Computed values

crystal & space group & system & functional & remark & result \\
\hline
CrSeI & No. 59 & - & r2SCAN+rVV10+SOC & - & largest on-site spin moment 3.157 μ_B; largest magnitude of the atomic orbital moment μ_L 0.021 μ_B \\
ZrGeO4 & No. 14 & (0 1 0)-oriented surface, 4.7 Å thick & DFT-PBEsol & - & electron affinity (EA) 4.65 eV \\
Ga2SSeTe & No. 8 & (0 1 0)-oriented surface, 5.8 Å thick & DFT-PBEsol & - & electron affinity (EA) 4.09 eV \\
Pd9AuSn2 & No. 123 & neutral palladium vacancy (site 1 of 4), periodic cell with 24 atoms & DFT-PBEsol & - & DOS within ~0.4 eV of E_F 0.748 states/eV per atom \\
MgSc2Zn & No. 123 & - & GAM & - & DOS within ~0.4 eV of E_F 0.925 states/eV per atom \\
Mn4PdPtNi6 & C2/m & - & DFT-PBEsol & doubtful: it relaxed to a cell whose proportions differ from the given one's by over 8% & E_f -0.08 eV per atom \\
Rb2CaZn2Se4 & No. 12 & neutral zinc interstitial, 36-atom cell, μ_i = μ_i(pure element) & AM05 & doubtful: it includes the strain energy of another functional's geometry & ΔE_f 2.22 eV \\
SrCaSe4 & No. 125 & - & SevenNet-l3i5 (machine-learned potential) & - & volume per atom 26.3 A^3/atom \\
CoC4N2H8O4 & No. 12 & - & rVV10 & - & largest on-site spin moment 2.580 μ_B \\
Pd2Te3 & No. 166 & - & DFT-PBEsol & - & DOS within ~0.4 eV of E_F 0.536 states/eV per atom \\
Hf2SnSe6 & - & neutral Se vacancy in a sheet, 36-atom cell & DFT-PBEsol & - & ionisation energy 5.76 eV \\
Pt2Ge & I4/mmm & neutral O interstitial, 24-atom cell & DFT-PBEsol & - & DOS within ~0.4 eV of E_F 0.280 states/eV per atom \\